- triclinic Cs4LiSiO4 in P-1: PBE theoretical density 2.57 g cm⁻³, E_coh 4.01 eV atom⁻¹, DOS at the Fermi level 0.20 per eV per atom
- simple cubic polonium (11-23): r²SCAN+rVV10 E_vac − E_F 4.46 eV
- B2 YAl: r²SCAN+rVV10 magnetic moment 0.00 μ_B/atom
- cubic calcium ruthenium carbide CaRu3C (211) in Pm-3m: r2SCAN surface energy 1.97 J m-2